## WCl5 adsorbed on dehydrated a-SiO2 with strained, exposed Si sites and a free OH density of 1.4 nm⁻², coverage 0.69 per nm², intact
RPBE-D3//r2SCAN+rVV10 results
remark: the same calculation in r2SCAN+rVV10 missed its lab check; one small patch, and a learned potential made the glass; the surface is metastable, as it has a lower form; at best metastable, as a reacted form is lower in r2SCAN+rVV10; a bond of the surface opens
adsorbate binding energy E_b (more negative = stronger binding): -0.84 eV

## oxygen vacancy containing a single hydrogen atom, amorphous InGaZnO4, 270 K/ps cooling, charge -1, with H bonded to Zn at 1.66 Å, In at 1.93 Å, and 2.39 Å from the nearest O
r2SCAN results
remark: a learned potential made the glass; this method's wavenumbers just missed their lab check
harmonic ν_max of H: 1398 cm⁻¹
Bader charge of H: -0.44 e